First-principles data

Within r2SCAN, cubic Si (silicon) [Fd3̄m] (biaxial tension, ε_xx = ε_yy, σ_zz = 0, z ⊥ (111)) is found to have a strain normal to the plane (at 12% biaxial strain) of -3.5 %, a strain normal to the plane (at 14% biaxial strain) of -3.9 %, a strain normal to the plane (at 16% biaxial strain) of -4.5 %, a strain normal to the plane (at 18% biaxial strain) of -4.8 %, a strain normal to the plane (at 20% biaxial strain) of -5.2 % and a strain normal to the plane (at 22% biaxial strain) of -5.7 %.